| crystal | case | theory | remark | result |
|---|---|---|---|---|
| otherwise H-covered Si(001)-2×1 | band of the Si-H stretch of SiH bonded to Cl and two Si (one mode per cell) at the reacting site before the step Cl* + H* → HCl(g) (with both atoms from the first of two neighbouring top atoms that aren't dimerised (SiH-Cl and GeH-H); each site atom also has an outer H), 2.4 nm² cell | rev-vdW-DF2 | not checked against measurements | out-of-plane IR intensity per cell 0.0 km/mol |
| (101)-oriented alpha-cristobalite SiO2 with 4.9 Q3 Si-OH surface sites per nm² | band of the antisymmetric deformation of CH3 bonded to C (mixed with the scissor of CH2 bonded to two C; 2 modes per cell) at the reacting site after the step O-H* + Si(nPr)Cl3 → O-Si(nPr)Cl2* + HCl, supercell cross-section 1.6 nm² | DFT (PBEsol) | not checked against measurements; the product may have lower forms; rough, from few k-points | IIR per cell (in-plane, x + y) 11 km/mol |